{"compound": "Gd3CoNi", "space_group": "C2/m, monoclinic", "system": "(100) facet, outermost layer Ni, subsurface Gd", "method": "r²SCAN", "E_vac − EF [eV]": 3.62}